Computed values

Crystal; System; Functional; Remark; Result
a free-standing (011) film of 8 cation layers cut from antipolar orthorhombic (Pbca) HfO2; indexed on a 10.0 × 5.2 × 5.0 Å cell, with 3 H2O taken up on each face per 72 Å² cell; one-shot HSE06 on r²SCAN+rVV10 orbitals and geometries; "not checked against measurements; sensitive to the arrangement of H; the k-mesh can miss a band edge"; electron affinity (from the bulk band edge, mean of both faces) 1.58 eV
a free-standing (-101) film of 6 cation layers cut from monoclinic (P21/c) Hf0.5Zr0.5O2; Hf and Zr in alternate planes, bare; HSE06 on r²SCAN+rVV10 geometries; "not checked against measurements; the k-mesh can miss a band edge"; electron affinity (from the bulk band edge, mean of both faces) 2.11 eV
freestanding (111)-oriented ZrO2 thin film 5 cation layers thick, cut from the ferroelectric orthorhombic Pca2_1 phase; polar axis along c, 4 H2O adsorbed on each surface and 1 H⁺ transferred from the positive to the negative surface per 46 Å² cell; r²SCAN+rVV10; "not checked against measurements; some molecules are loosely bound and turn easily; sensitive to the arrangement of H; the k-mesh can miss a band edge"; "electron affinity (from the bulk band edge, polarization's positive face) 1.87 eV; electron affinity (from the bulk band edge, polarization's negative face) 1.03 eV"